First-principles data

Calculations on WRe2Co (#63) with r²SCAN yield a density of 18.33 g/cm³, an energy above competing phases of 135 meV/atom, a cohesive energy of 6.82 eV/atom and a states at Fermi level of 1.01 per eV per atom.